Calculated properties

compound & symmetry & observed & method & elastic shear modulus [GPa] & Young's modulus [GPa] & lateral contraction ratio ν & theoretical density [g/cm3] & bulk modulus under hydrostatic loading [GPa] & universal anisotropy \\
\hline
ScCo$_6$P$_4$ & P-6m2 & - & DFT (r2SCAN) & 111 & 284 & 0.28 & 6.99 & 216 & 0.18 \\
InSbSe & Pm & - & r²SCAN+rVV10 & 10.8 & 27.9 & 0.29 & 5.23 & 19.8 & 2.6 \\
C$_{18}$H$_{54}$B$_2$P$_2$Si$_4$ & P-1 & - & r²SCAN+rVV10 & 5.3 & 13.3 & 0.26 & 1.11 & 8.7 & 2.0 \\
AlTiV$_2$O$_6$ & R3 & - & r²SCAN+U & 90.6 & 239 & 0.32 & 4.58 & 218 & 0.15 \\
alpha-cristobalite GaPO$_4$ & - & density = 3.26 g/cm³ (orthorhombic (pseudotetragonal), metastable modification, X-ray density) & DFT (r2SCAN) & 25.2 & 52.5 & 0.04 & 3.27 & 19.0 & 1.4 \\
Cr$_2$FeB$_2$ & P4/mbm & - & DFT (r2SCAN) & 211 & 507 & 0.20 & 6.86 & 282 & 0.19 \\
CuSe$_2$ & Pa-3 & - & DFT (r2SCAN) & 29.1 & 77.0 & 0.32 & 6.38 & 72.4 & 0.37 \\
Sr3Ca2(PO4)3F & P1 & - & DFT (r2SCAN) & 45.0 & 115 & 0.27 & 3.80 & 83.9 & 0.06 \\
Ba$_8$Pt$_3$Ag$_2$ & C2/m & - & DFT (r2SCAN) & 8.3 & 21.7 & 0.32 & 5.57 & 19.5 & 0.48 \\
L12 TaIr$_3$ & Pm-3m & density = 20.6 g/cm³ (approximate) & DFT (r2SCAN) & 230 & 567 & 0.23 & 21.2 & 351 & 0.25 \\
LaPdPtSi$_2$ & P4/nmm & - & DFT (r2SCAN) & 60.8 & 160 & 0.31 & 9.00 & 143 & 0.38 \\
Rh4Zn3In & R-3m & - & DFT (r2SCAN) & 78.5 & 207 & 0.32 & 10.6 & 187 & 0.50 \\